First-principles data

Compound & Space group & System & Theory & Remark & Result & expt. \\
\hline
PtPdSi4 & R-3m & (11-20) surface, 6.5 Å film & PET-OMat-S (machine-learned potential) & - & surface energy per unit area 0.9 J m-2 & - \\
MgCd2Co3O6 & No. 8 & - & PBEsol & - & D(E) averaged from about 0.4 eV below to about 0.4 eV above EF 0.536 states/eV per atom; DOS spin polarization near EF -85.77 %; largest atomic spin magnetic moment 2.535 Bohr magnetons & - \\
ZnSiN2 & R3m & (11-20) surface, 4.6 Å film & PBE & - & surface energy per unit area 1.3 J m-2 & - \\
Ge5SiP6 & No. 8 & two-dimensional (2D) nanosheet, N = 2 layers & HSE06@PBE & - & EA 3.9 eV & - \\
LaYO3 & No. 156 & - & HSE06@PBE & - & calculated minimum direct band gap 6.363 eV & - \\
3C-GaP & - & (1 1 0) surface, 21.1 Å slab & PBE+D3 & doubtful: it includes the strain energy of another functional's geometry & surface energy per unit area 1.0 J m-2 & surface energy = 1.9 J/m² (zinc-blende, (110) face) \\
ZrTiNbN3 & No. 107 & - & PBEsol & - & unit-cell parameter a 3.109 angstrom; c 13.16 angstrom & - \\
Ge4Si & R-3m & P substituting for Si, 1 in 14 & r2SCAN & - & unit-cell parameter a 3.983 angstrom; c 48.63 angstrom; average distance from the dopant site to its 4 nearest neighbors 2.430 angstrom; lattice volume change on a per-atom basis 0.368 % & - \\
MoNi4 & I4/m & (110) surface, 12.2 Å film & vdW-DF2 & - & surface energy per unit area 2.1 J m-2 & - \\
AlTaO4 & No. 13 & - & HSE06@PBE & - & calculated minimum direct band gap 5.768 eV & - \\
WN & No. 186 & (10-10) surface, 10.1 Å slab & PBE & - & average nearest-neighbor distance 1.993 angstrom; extent of the slab's atomic coordinates along the surface normal 8.755 angstrom; shortest interatomic distance 1.957 angstrom & - \\
WSiGe & No. 59 & (0 1 0) surface, 12.0 Å slab & PBEsol & - & average nearest-neighbor distance 2.600 angstrom; extent of the slab's atomic coordinates along the surface normal 10.94 angstrom; shortest interatomic distance 2.501 angstrom & - \\